Task: estimate the RPBE result for hexagonal N3NbTa2 [P-62m].
Answer: D(E) averaged from about 0.2 eV below to about 0.2 eV above E_F 0.042 states/eV per atom

Task: estimate the PBEsol result for the hexagonal Ti(11-20) surface [P6/mmm] (11.3 Å film).
Answer: D(E) averaged from about 0.2 eV below to about 0.2 eV above E_F 1.415 states/eV per atom